LiCaIrH6 (F-43m)
functional: LDA
elastic constant C44: 30.85 GPa
Poisson's ratio (Hill average): 0.252
longitudinal speed of sound in a polycrystal: 4.362 km/s
transverse speed of sound in a polycrystal: 2.513 km/s
elastic Debye temperature: 400.7 K

CuAlBr4 (No. 82)
functional: PET-OMAD-S+D3(BJ) (machine-learned potential)
elastic constant C44: 16.86 GPa
Poisson's ratio (Hill average): 0.260
longitudinal speed of sound in a polycrystal: 2.715 km/s
transverse speed of sound in a polycrystal: 1.546 km/s
elastic Debye temperature: 173.4 K

TiMnRu2 (No. 123)
functional: MACE-MPA-0 (machine-learned potential)
elastic constant C44: 115.2 GPa
Poisson's ratio (Hill average): 0.289
longitudinal speed of sound in a polycrystal: 6.574 km/s
transverse speed of sound in a polycrystal: 3.579 km/s
elastic Debye temperature: 492.7 K

SrBaNI (No. 187)
functional: PET-OMat-S (machine-learned potential)
elastic constant C44: 18.77 GPa
Poisson's ratio (Hill average): 0.270
longitudinal speed of sound in a polycrystal: 3.562 km/s
transverse speed of sound in a polycrystal: 1.998 km/s
elastic Debye temperature: 212.9 K

Mn7Al2 (P-3m1)
functional: PET-OMat-S (machine-learned potential)
elastic constant C44: 76.43 GPa
Poisson's ratio (Hill average): 0.207
longitudinal speed of sound in a polycrystal: 5.906 km/s
transverse speed of sound in a polycrystal: 3.588 km/s
elastic Debye temperature: 520.9 K

CsLiZn2P2 (No. 164)
functional: PET-OMat-S (machine-learned potential)
elastic constant C44: 18.41 GPa
Poisson's ratio (Hill average): 0.271
longitudinal speed of sound in a polycrystal: 3.967 km/s
transverse speed of sound in a polycrystal: 2.223 km/s
elastic Debye temperature: 263.8 K

ScPdCuSn (F-43m)
functional: LDA
elastic constant C44: 76.31 GPa
Poisson's ratio (Hill average): 0.381

TaTi2Al4 (No. 139)
functional: PET-OMAD-S (machine-learned potential)
elastic constant C44: 71.78 GPa
Poisson's ratio (Hill average): 0.241
longitudinal speed of sound in a polycrystal: 6.151 km/s
transverse speed of sound in a polycrystal: 3.592 km/s
elastic Debye temperature: 471.2 K

W2IrRh (No. 139)
functional: MACE-MPA-0 (machine-learned potential)
elastic constant C44: 204.0 GPa
Poisson's ratio (Hill average): 0.264
longitudinal speed of sound in a polycrystal: 5.691 km/s
transverse speed of sound in a polycrystal: 3.222 km/s
elastic Debye temperature: 432.5 K

CuIn4AlTe8 (No. 111)
functional: PET-OMAD-S (machine-learned potential)
elastic constant C44: 23.14 GPa
Poisson's ratio (Hill average): 0.262
longitudinal speed of sound in a polycrystal: 2.912 km/s
transverse speed of sound in a polycrystal: 1.654 km/s
elastic Debye temperature: 171.0 K

Al5Ni (No. 123)
functional: EAM (force field)
elastic constant C44: 36.43 GPa
Poisson's ratio (Hill average): 0.330
longitudinal speed of sound in a polycrystal: 6.002 km/s
transverse speed of sound in a polycrystal: 3.024 km/s
elastic Debye temperature: 402.5 K

BaCaAuSb (No. 216)
functional: WC
elastic constant C44: 8.89 GPa
Poisson's ratio (Hill average): 0.350
longitudinal speed of sound in a polycrystal: 2.995 km/s
transverse speed of sound in a polycrystal: 1.440 km/s
elastic Debye temperature: 155.6 K